We ran DFT-r2SCAN on BiNi2O4 [Fd-3m] and found that its magnetisation is 0.43 T and its spin polarisation at Fermi level is 21 %.

We ran DFT-HSE06 on YAgTeSe [P21] and found that its electronic permittivity is 8.35, its refractive index is 2.89, its birefringence is 0.130, its reflectance below the gap is 0.236 and its electronic polarisability is 18.1 Å³ per formula unit.

We ran DFT-r2SCAN on LiP5 [Pna21] and found that its powder d is 5.24 pm/V, its largest d with pump and harmonic polarised alike is 11.8 pm/V and its Miller ratio is 0.009 pm/V.

We ran DFT-r2SCAN on Ba4PtO6 [R-3c] and found that its strongest infrared line is 409 cm-1, its strongest infrared line's intensity is 2369 km/mol, its total infrared intensity is 6666 km/mol and its highest polar longitudinal frequency is 522 cm-1.

We ran r2SCAN+rVV10 on Cu2BeGeTe4 [I-4] (at 300 K) and found that its lattice thermal conductivity within one 100 nm grain (a) is 5.4 W/(m K), its lattice thermal conductivity within one 100 nm grain (b) is 5.4 W/(m K) and its lattice thermal conductivity within one 100 nm grain (c) is 4.2 W/(m K).

We ran DFT-r2SCAN on SmRh3Si2 [P6/mmm] (remark: has imaginary modes; without LO-TO splitting) and found that its highest zone-center phonon is 415 cm-1.

We ran DFT-r2SCAN on thallium(I) thiocyanate (TlSCN) [Pbcm] and found that its mean on site force constant (Tl) is 21 N/m, its mean on site force constant (C) is 724 N/m, its mean on site force constant (N) is 545 N/m and its mean on site force constant (S) is 211 N/m.

We ran HSE06 + spin-orbit coupling on conduction electrons in lithium zinc orthophosphate (LiZnPO4) [Pna21] and found that its Seebeck coefficient at 900 K (doping 1e+18 per cm³) is -556 μV/K, its Seebeck coefficient at 900 K (doping 1e+19 per cm³) is -359 μV/K and its Seebeck coefficient at 900 K (doping 1e+20 per cm³) is -174 μV/K.

When chromous chloride (CrCl2) [Pnnm] (at 300 K) is calculated with r2SCAN+U, the frequency below which heat is carried in 100 nm grains (50%) is 82 cm-1 and the frequency below which heat is carried in 100 nm grains (90%) is 163 cm-1.

We ran DFT-HSE06 on Ba2IrNbO6 [Fm-3m] and found that its electronic permittivity is 5.85, its refractive index is 2.42, its birefringence is 0.000, its reflectance below the gap is 0.172 and its electronic polarisability is 19.7 Å³ per formula unit.

We ran HSE06 + spin-orbit coupling on p-type carriers in Ag3PSe4 [I-42m] and found that its highest power factor over relaxation time (300 K) is 38 ×10¹⁰ W/(m K² s), its highest power factor over relaxation time (600 K) is 69 ×10¹⁰ W/(m K² s) and its highest power factor over relaxation time (900 K) is 80 ×10¹⁰ W/(m K² s).

When Bi2MnSnO6 [R3] (at 300 K) is calculated with r2SCAN+U, the lattice thermal conductivity is 2.9 W/(m K), the isotopically pure lattice thermal conductivity is 2.9 W/(m K), the lattice thermal conductivity in 100 nm grains is 2.1 W/(m K), the lattice thermal diffusivity is 1.2 mm²/s, the isochoric heat capacity is 2.47 MJ/(m³ K) and the heat capacity weighted anharmonic linewidth percent of frequency is 4.8.

When SrLaCuGaO5 [Cm] is calculated with DFT-r2SCAN, the rms displacement at 298 K (O, a) is 0.098 Å, the rms displacement at 298 K (O, b) is 0.096 Å and the rms displacement at 298 K (O, c) is 0.100 Å.

We ran DFT-r2SCAN on GaAlS3 [Cc] and found that its highest phonon frequency is 534 cm-1, its highest longitudinal phonon frequency at gamma is 534 cm-1, its mean phonon frequency is 257 cm-1, its Debye temperature of the mean phonon frequency is 493 K, its widest phonon gap is 38 cm-1 and its zero point energy is 47.8 meV/atom.

We ran DFT-r2SCAN on Ga2SeS2 [Cc] and found that its mean on site force constant (Ga) is 174 N/m, its mean on site force constant (Se) is 141 N/m and its mean on site force constant (S) is 148 N/m.

As measured, SiO2 (phase not stated) has a refractive index of 1.55 (mean index). As measured, SiO2 (quartz, P3121) has a size of the birefringence of 0.0088 (single crystal, at 1000 nm). As measured, SiO2 (α-quartz, P3121) has an electronic permittivity of 2.4. We ran DFT-HSE06 on silicon dioxide (SiO2) [P6322] and found that its electronic permittivity is 2.06, its refractive index is 1.44, its birefringence is 0.004, its reflectance below the gap is 0.032 and its electronic polarisability is 2.93 Å³ per formula unit.

When electrons in Ca3Ga2N4 [C2/c] is calculated with HSE06 + spin-orbit coupling, the highest power factor over relaxation time (300 K) is 2.1 ×10¹⁰ W/(m K² s), the highest power factor over relaxation time (600 K) is 6.2 ×10¹⁰ W/(m K² s) and the highest power factor over relaxation time (900 K) is 15 ×10¹⁰ W/(m K² s).

When Ba2TaVO6 [I4/mmm] is calculated with r2SCAN+U and HSE06, the strongest infrared line is 225 cm-1, the strongest infrared line's intensity is 6027 km/mol, the total infrared intensity is 13254 km/mol and the highest polar longitudinal frequency is 711 cm-1.

When Zn2Fe3CrO8 [R-3m] is calculated with r2SCAN+U, the vibrational free energy (50 K) is 67 meV/atom, the vibrational free energy (100 K) is 66 meV/atom, the vibrational free energy (200 K) is 59 meV/atom, the vibrational free energy (298 K) is 45 meV/atom, the vibrational free energy (600 K) is -36 meV/atom and the vibrational free energy (1000 K) is -198 meV/atom.

When Ba2SrCaSb2O [Immm] is calculated with r2SCAN+rVV10, the highest phonon frequency is 396 cm-1, the highest longitudinal phonon frequency at gamma is 345 cm-1, the mean phonon frequency is 130 cm-1, the Debye temperature of the mean phonon frequency is 249 K, the widest phonon gap is 0 cm-1 and the zero point energy is 24.1 meV/atom.

When holes in MgSiAsP [Cc] is calculated with HSE06 + spin-orbit coupling, the highest power factor over relaxation time (with a coefficient of at least 100 microvolt per K, 300 K) is 24 ×10¹⁰ W/(m K² s).

We ran HSE06 + spin-orbit coupling on holes in YAgS2 [P3m1] and found that its Seebeck coefficient at 900 K (doping 1e+18 per cm³) is 756 μV/K, its Seebeck coefficient at 900 K (doping 1e+19 per cm³) is 558 μV/K, its Seebeck coefficient at 900 K (doping 1e+20 per cm³) is 360 μV/K and its Seebeck coefficient at 900 K (doping 1e+21 per cm³) is 171 μV/K.

When Mn3B2 [P4/mbm] is calculated with DFT-PBEsol, the plasma energy (carriers by spin, majority) is 2.0 eV, the states at Fermi level (carriers by spin, majority) is 0.65 per eV per atom, the electron phonon coupling lambda (carriers by spin, majority) is 0.78, the transport electron phonon coupling (carriers by spin, majority) is 0.78, the plasma energy (carriers by spin, minority) is 2.9 eV and the states at Fermi level (carriers by spin, minority) is 0.24 per eV per atom.

When SnSiP3 [Pnma] is calculated with r2SCAN + spin-orbit coupling (remark: The undoped crystal's own electrons and holes change the coefficient by 10 μV/K or more up to 10²¹ per cm³ at 300 K, up to 10²¹ at 600 K and up to 10²¹ at 900 K, and the second set's often at heavier doping and lower temperature too. Those values, of which some even have their sign reversed, hang on the overlap, and on giving electrons and holes the same relaxation time. r2SCAN can close a real gap. HSE06 gives these bands no gap), the undoped Seebeck coefficient (a, 300 K) is 8 μV/K, the undoped Seebeck coefficient (a, 600 K) is 12 μV/K, the undoped Seebeck coefficient (a, 900 K) is 16 μV/K, the undoped Seebeck coefficient (b, 300 K) is -7 μV/K, the undoped Seebeck coefficient (b, 600 K) is -13 μV/K and the undoped Seebeck coefficient (b, 900 K) is -18 μV/K.